Computed values

formula, symmetry, case, method, remark, result
Ag₂P, "P6/mmm, hexagonal", -, PBE+D3(BJ), doubtful: the cell is unstable against strain in DFT, elastic stiffness coefficient c11 117.7 GPa; elastic stiffness coefficient c12 135.7 GPa; elastic stiffness coefficient c13 48.51 GPa; elastic stiffness coefficient c33 207.0 GPa; elastic stiffness coefficient c44 -10.29 GPa
WSeTe, -, isolated sheet, HSE06@PBE, -, computed minimum direct band gap 1.656 eV